DFT results

LaScAgIn (F-43m)
functional: r²SCAN
electrons per atom (filled shells, Ag 4d): 9.8
band centre from the Fermi level (filled shells, Ag 4d): -4.98 eV
electrons per atom (filled shells, In 5s): 1.2
band centre from the Fermi level (filled shells, In 5s): -5.56 eV
electrons per atom (filled shells, In 5p): 2.6
band centre from the Fermi level (filled shells, In 5p): -1.63 eV

CsSbBr₆ (C2/m)
functional: r2SCAN+rVV10
electrons per atom (filled shells, Cs 5p): 6.0
band centre from the valence band top (filled shells, Cs 5p): -6.70 eV
electrons per atom (filled shells, Sb 5s): 1.4
band centre from the valence band top (filled shells, Sb 5s): -9.86 eV
electrons per atom (filled shells, Sb 5p): 2.4
electrons per atom (filled shells, Br 4p): 5.3

Al₂O₃ (aluminium oxide) (Pnnm)
functional: r²SCAN
electrons per atom (filled shells, Al 3p): 0.7
band centre from the valence band top (filled shells, Al 3p): -4.06 eV
electrons per atom (filled shells, O 2p): 5.2
band centre from the valence band top (filled shells, O 2p): -3.29 eV

C₁₄H₁₄O₇Zn (P2₁)
functional: r2SCAN+rVV10
electrons per atom (filled shells, Zn 3d): 10
band centre from the valence band top (filled shells, Zn 3d): -5.02 eV
electrons per atom (filled shells, H 1s): 0.6
band centre from the valence band top (filled shells, H 1s): -6.24 eV
electrons per atom (filled shells, C 2p): 2.7
band centre from the valence band top (filled shells, C 2p): -5.20 eV

Ba₈Pt₄Au (Cm)
functional: r²SCAN
electrons per atom (filled shells, Ba 5p): 6.0
band centre from the Fermi level (filled shells, Ba 5p): -14.14 eV
electrons per atom (filled shells, Pt 5d): 9.5
band centre from the Fermi level (filled shells, Pt 5d): -2.87 eV
electrons per atom (filled shells, Au 5d): 9.9
band centre from the Fermi level (filled shells, Au 5d): -4.35 eV

LaY₃Cu₂ (P4/mmm)
functional: r²SCAN
electrons per atom (filled shells, Cu 3d): 9.7
band centre from the Fermi level (filled shells, Cu 3d): -3.19 eV

YAuSb (P3m1)
functional: r2SCAN+rVV10
electrons per atom (filled shells, Y 4d): 2.1
band centre from the Fermi level (filled shells, Y 4d): -2.73 eV
electrons per atom (filled shells, Au 5d): 9.6
band centre from the Fermi level (filled shells, Au 5d): -5.36 eV
electrons per atom (filled shells, Sb 5s): 1.6
band centre from the Fermi level (filled shells, Sb 5s): -10.16 eV

Nb₄N₅ (I4/m)
functional: r²SCAN
electrons per atom (filled shells, Nb 4d): 3.2
band centre from the Fermi level (filled shells, Nb 4d): -4.66 eV
electrons per atom (filled shells, N 2p): 4.1
band centre from the Fermi level (filled shells, N 2p): -5.20 eV

Gd₂YMg₃Pd₂Au (Amm2)
functional: r²SCAN
electrons per atom (filled shells, Gd 5d): 2.3
band centre from the Fermi level (filled shells, Gd 5d): -1.96 eV
electrons per atom (filled shells, Gd 4f): 7.0
band centre from the Fermi level (filled shells, Gd 4f): -5.61 eV
electrons per atom (filled shells, Y 4d): 2.2
band centre from the Fermi level (filled shells, Y 4d): -1.95 eV

Zr15VO32 (P1)
functional: r2SCAN+U
electrons per atom (filled shells, Zr 4d): 1.7
band centre from the valence band top (filled shells, Zr 4d): -4.21 eV
electrons per atom (filled shells, V 3d): 2.9
band centre from the valence band top (filled shells, V 3d): -3.20 eV
electrons per atom (filled shells, O 2p): 4.9
band centre from the valence band top (filled shells, O 2p): -3.24 eV

C₁₅H₁₅NO₃S (P-1)
functional: r2SCAN+rVV10
electrons per atom (filled shells, C 2p): 2.9
band centre from the valence band top (filled shells, C 2p): -4.17 eV
electrons per atom (filled shells, H 1s): 0.7
band centre from the valence band top (filled shells, H 1s): -5.16 eV
electrons per atom (filled shells, O 2p): 4.7
band centre from the valence band top (filled shells, O 2p): -3.34 eV

Ti3TaRh4 (Pmma)
functional: r²SCAN
electrons per atom (filled shells, Ti 3d): 2.8
band centre from the Fermi level (filled shells, Ti 3d): -2.40 eV
electrons per atom (filled shells, Ta 5d): 3.9
band centre from the Fermi level (filled shells, Ta 5d): -3.03 eV
electrons per atom (filled shells, Rh 4d): 8.3
band centre from the Fermi level (filled shells, Rh 4d): -3.37 eV

C16H12BrN (C2)
functional: r2SCAN+rVV10
electrons per atom (filled shells, C 2p): 2.8
band centre from the valence band top (filled shells, C 2p): -4.44 eV
electrons per atom (filled shells, H 1s): 0.7
band centre from the valence band top (filled shells, H 1s): -5.58 eV
electrons per atom (filled shells, N 2p): 3.5
band centre from the valence band top (filled shells, N 2p): -3.02 eV

NiTh₅Se₄ (I4/m)
functional: r2SCAN+rVV10
electrons per atom (filled shells, Ni 3d): 8.7
band centre from the Fermi level (filled shells, Ni 3d): -2.58 eV
electrons per atom (filled shells, Th 6d): 2.8
band centre from the Fermi level (filled shells, Th 6d): -2.87 eV
electrons per atom (filled shells, Th 5f): 0.5
band centre from the Fermi level (filled shells, Th 5f): -1.98 eV

K₂UO₂Se₂ (C2/m)
functional: r²SCAN
electrons per atom (filled shells, O 2p): 4.3
band centre from the valence band top (filled shells, O 2p): -3.82 eV
electrons per atom (filled shells, Se 4p): 4.7
band centre from the valence band top (filled shells, Se 4p): -0.89 eV

Sc₃CSeF (P2₁/m)
functional: r²SCAN
electrons per atom (filled shells, F 2p): 5.6
band centre from the Fermi level (filled shells, F 2p): -8.50 eV